First-principles data

r2SCAN run on monoclinic hafnium dioxide, C_O–Li_i complex (remark: the host may rearrange around C_O–Li_i(+7); C_O–Li_i(+7) may not be converged; the host may rearrange around C_O(+6); C_O(+6) may not be converged) finished: Eb (positive if bound) for C_O^•••••• + Li_i^• → (C_O–Li_i)^••••••• = -0.89 eV
HSE06 run on 4H-SiC (P63mc), B on Si's site next to Mg on Si's site (remark: B_Si–Mg_Si can rearrange into a lower defect) finished: Eb (positive if bound) for B_Si^× + Mg_Si^• → (B_Si–Mg_Si)^• = 0.74 eV, Eb (positive if bound) for B_Si′ + Mg_Si^• → (B_Si–Mg_Si)^× = 0.72 eV, Eb (positive if bound) for B_Si′ + Mg_Si^× → (B_Si–Mg_Si)′ = 0.38 eV, Eb (positive if bound) for B_Si′ + Mg_Si′ → (B_Si–Mg_Si)′′ = 0.02 eV, Eb (positive if bound) for B_Si′ + Mg_Si′′ → (B_Si–Mg_Si)′′′ = -0.91 eV
PBE0 run on CaF2 (Fm-3m), La on Ca's site next to interstitial H finished: Eb (positive if bound) for La_Ca^• + H_i′ → (La_Ca–H_i)^× = 1.00 eV
HSE06 run on zinc-blende SiGe (F-43m), vacancy of Ge next to a vacancy of Ge, an ordered alloy (remark: v_Ge–v_Ge(0) can rearrange into a lower defect; v_Ge(0) can rearrange into a lower defect) finished: Eb (positive if bound) for Fermi energy at the valence band edge = 1.60 eV, Eb (positive if bound) for neutral pair from neutral constituents = 1.60 eV